Simulation summary

Calculations on Ca3MgS4 (space group P4/mmm) with r2SCAN meta-GGA yield a heat of formation of -2.2 eV per atom.
With r2SCAN meta-GGA, we obtain for Ca3CuAl4 (space group Pmmn) a heat of formation of -0.3 eV per atom.
With r2SCAN+rVV10, we obtain for Sr2Pd3Bi4 (space group I4/mmm) a heat of formation of -0.7 eV per atom.
With r2SCAN+U, we obtain for SrVMoO6 (space group P1) a heat of formation of -2.5 eV per atom.
With r2SCAN+rVV10, we obtain for CoTa4Te4 (space group Pbam) a heat of formation of -0.4 eV per atom.
With r2SCAN+U, we obtain for MgScMoO4 (space group Imma) a heat of formation of -3.0 eV per atom.
Calculations on C11H20PPd (space group P-1) with r2SCAN+rVV10 yield a heat of formation of -0.1 eV per atom.
With r2SCAN meta-GGA, we obtain for Ca3Zn2In9 (space group Immm) a heat of formation of -0.3 eV per atom.
With r2SCAN meta-GGA, we obtain for Y4CS (space group P2/m) a heat of formation of -1.0 eV per atom.
Calculations on RbTlPtF6 (space group P312) with r2SCAN meta-GGA yield a heat of formation of -2.1 eV per atom.
With r2SCAN+U, we obtain for CaMn(PO4)2 (space group P-3) a heat of formation of -2.5 eV per atom.
With r2SCAN+rVV10, we obtain for Sr2NiZn (space group R3m) a heat of formation of -0.1 eV per atom.